Task: estimate the hybrid DFT (HSE06) result for Ca incorporated on the Ba sublattice in BaOsF₆ (R3̄m) (1 out of 4) (remark: doubtful).
Answer: theoretical widest DOS gap near the Fermi level EF 2.160 eV

Task: estimate the hybrid DFT (HSE06) result for Ba incorporated on the Cs sublattice in CsK₂CoO₂ (I4/mmm) (1 out of 5) (remark: doubtful: the moment doesn't fit the electron count, so bands are partly filled on this k-mesh).
Answer: theoretical widest DOS gap near the Fermi level EF 2.299 eV, theoretical energy gap between occupied and unoccupied states 0.000 eV, net spin magnetisation per cell 9.752 Bohr magnetons and max. atomic spin moment ms 1.949 Bohr magnetons

Q: What does hybrid DFT (HSE06) give for a neutral S-on-Pb antisite in Pb2Sn2S3Te (P-1) (32-atom cell)?
A: The theoretical widest DOS gap near the Fermi level EF is 0.677 eV and the theoretical energy gap between occupied and unoccupied states is 0.677 eV.

Task: estimate the hybrid DFT (HSE06) result for Cu incorporated on the Zn sublattice in CdHg₂ZnS₄ (I4̄2m) (1 out of 4).
Answer: theoretical widest DOS gap near the Fermi level EF 1.110 eV and theoretical energy gap between occupied and unoccupied states 0.000 eV

Q: What does hybrid DFT (HSE06) give for geikielite (MgTiO3) (R-3)?
A: The theoretical widest DOS gap near the Fermi level EF is 5.253 eV and the theoretical energy gap between occupied and unoccupied states is 5.253 eV.
Experimentally, it has a band gap of 3.7 eV (geikielite).

Task: estimate the DD-RSH-CAM result for a neutral vacancy on the C sublattice in Cs₂LiCoC₆N₆ (Fm3̄m) (32-atom simulation cell).
Answer: theoretical widest DOS gap near the Fermi level EF 7.203 eV, theoretical energy gap between occupied and unoccupied states 7.203 eV, net spin magnetisation per cell 2 Bohr magnetons and max. atomic spin moment ms 1.506 Bohr magnetons

Q: What does GFN1-xTB (tight binding) give for WMoS3Se (P-3m1) (remark: doubtful: it relaxed to a cell whose proportions differ from the given one's by over 8%)?
A: The theoretical widest DOS gap near the Fermi level EF is 0.332 eV and the theoretical energy gap between occupied and unoccupied states is 0.332 eV.

Task: estimate the r2SCAN+D3(BJ) result for Se incorporated on the As sublattice (4-fold site) in Na₃Ca₃AlAs₄ (P6₃mc) (1 out of 16).
Answer: theoretical widest DOS gap near the Fermi level EF 1.323 eV and theoretical energy gap between occupied and unoccupied states 0.000 eV